Simulation summary

RhPdAs (P4/nmm) by r²SCAN+SOC => volume per atom 16 Å³ per atom